* tetragonal Nb<sub>5</sub>Mo in P4/mmm: r²SCAN cell volume per atom 18 Å^3/atom
* rhombohedral Y<sub>2</sub>AsTe in R3m: r²SCAN ρλ figure of merit for basal-plane transport 17.93 10⁻¹⁶ Ω m², ρλ figure of merit for c-axis transport 91.49 10⁻¹⁶ Ω m²
* hexagonal Ti<sub>2</sub>Te in P6<sub>3</sub>/mmc: r²SCAN N(E) within ~0.2 eV of E<sub>F</sub> 0.714 states/eV per atom
* trigonal Pb<sub>3</sub>Zr<sub>2</sub>HfO<sub>9</sub> in P3m1: LDA (remark: doubtful: it includes the strain energy of another functional's geometry) formation energy from the elements -2.9 eV/atom